Calculated properties

With AMSET, without screening, in r²SCAN with spin-orbit coupling, we obtain for stannite Cu2CdSiTe4 [I-42m] (temperature: 600, carriers: electrons, doping: 19) an AMSET thermopower at n = 10¹⁹ cm⁻³ and T = 600 K of -276 μV/K.
Calculations on tetragonal Sc₃InS₆ [I4₁/amd, no. 141] (temperature: 600, bands: hse06, carriers: electrons, doping: 19) with AMSET without the carriers' screening of phonons (r²SCAN's bands fitted to HSE06's, with spin-orbit coupling) yield an AMSET thermopower at n = 10¹⁹ cm⁻³ and T = 600 K of -258 μV/K, an AMSET power factor at 600 K and optimal electron doping of 3.2 μW/(cm K²), an n-type PF_max at 600 K (AMSET, best axis) of 3.9 μW/(cm K²), a thermoelectric power factor (PF) anisotropy ratio, best/worst axis, with electron doping optimised for the best axis (AMSET, T = 600 K) of 2.1 and a maximum figure of merit zT under electron doping at 600 K using an assumed lattice thermal conductivity of 0.16.